Simulation summary

Compound  Space group  Case  Theory  Calculated electronic band gap [eV]
HfTi<sub>2</sub>AlN  Cmcm, orthorhombic  -  r2SCAN+SOC  0.00
PtPdV6Ge4  Pm  -  SCAN  0.00
Ca<sub>2</sub>CuS<sub>3</sub>  C2/m, monoclinic  -  HSE  0.00
FeCoAl<sub>2</sub>  Fm-3m, cubic  -  r²SCAN  0.00
CaCdCu<sub>4</sub>O<sub>6</sub>  Pmm2, orthorhombic  -  PBEsol+DMFT  1.75
KTlO<sub>2</sub>(11-20) surface  R-3m, rhombohedral  8.6 Å thin film  HSE  2.52
Sc<sub>2</sub>SbBi(010) surface  Pbcm, orthorhombic  3.6 Å thin film  HSE  0.76
Sr2NiCuP2  P-6m2  (11-20) surface, 7.9 Å film  PBEsol+DMFT  0.00